Simulation summary

disilicon dinitride oxide, primary knock-on nitrogen atom, sinoite structure with c < b < a, coordination 3 Si, 200-atom supercell at 0 K, recoil ≈3° away from [-100], 76° from the nearest bond vector, path missing the N atom 3.9 Å ahead by 0.2 Å, one trajectory with a 18.8 eV recoil by r2SCAN molecular dynamics -> displacement of the primary knock-on atom from its lattice site at 2.8 fs 0.44 angstrom, displacement of the primary knock-on atom from its lattice site at 3.5 fs 0.55 angstrom, displacement of the primary knock-on atom from its lattice site at 5.65 fs 0.87 angstrom, displacement of the primary knock-on atom from its lattice site at 7.92 fs 1.17 angstrom, displacement of the primary knock-on atom from its lattice site at 12.22 fs 1.64 angstrom, displacement of the primary knock-on atom from its lattice site at 17.85 fs 2.08 angstrom
molecular N<sub>2</sub> at an interstitial site in a-In-Ga-O (In:Ga atomic ratio 2:1), mean over near-void sites by HSE06 (relaxed in HSE06) (remark: a learned potential made the glass; not checked against measurements; a lower hop is often missed; one hop doesn't show how mobile it is) -> smallest site-to-site hopping barrier of N<sub>2</sub> (one hop, charge 0) 2.17 eV
solid Nb2Sr(dmae)2(C2H6O)2(OEt)10 (C2H6O has SMILES CCO), molecular crystal, space group Pbcn, 4 formula units per primitive cell, an ordered model of a disordered crystal by rev-vdW-DF2 -> density 1.410 g/cm3, shortest cell axis length 14.543 angstrom, second-largest lattice constant 16.401 angstrom, length of the longest crystallographic axis 19.603 angstrom
CuAu-type InGaAs<sub>2</sub>, Te replacing As, In and Ga in alternate (001) planes (the real alloy is mostly random), charge +1, atom: Ga with 3 As at 2.44 to 2.45 Å and 1 Te at 2.73 Å, 2.7 Å from the defect by r²SCAN -> net Bader charge on Ga in the ground state 0.67 e, Bader charge difference Δq of Ga (defective minus pristine crystal) -0.01 e